NiB (space group Cmcm), substitutional arsenic impurity at the nickel site, sublattice concentration 1/12
functional: GGA-PBEsol
ΔE_sub: 4.84 eV

Mn2WSi (space group P4/mmm), substitutional aluminum impurity at the silicon site, sublattice concentration 1/8
functional: r2SCAN+rVV10
ΔE_sub: 0.25 eV